Computed values

According to r²SCAN, Fe3MnNiPd3 [Pmm2] has an average volume per atom of 13.4 Å^3/atom.
At the MACE-MPA-0 (machine-learned potential) level, AlO8TlW2 [P-3m1] shows a minimum optical phonon frequency ω_min at the Γ point (imaginary modes negative) of 30.68 cm^-1.